Computed values

1. hexagonal Ag₃InGa₃ (space group P6₃/mmc), (0001) surface, 9.5 Å film: r2SCAN meta-GGA work function Φ 4.3 eV
2. rhombohedral OsTlO₃ (space group R3̄), (112̄0) surface, 10.9 Å film: HISS E_vac − E_CBM 4.6 eV
3. Po (space group R-3m), neutral Po vacancy, 32-atom cell, from the pure elements: r2SCAN meta-GGA (remark: doubtful: it includes the strain energy of another functional's geometry) defect formation enthalpy ΔHf 0.4 eV
4. cubic Ba₂OsH₆ (space group Fm3̄m), (111) surface, 13.8 Å film: DFT (PBEsol) E_vac − E_CBM 0.9 eV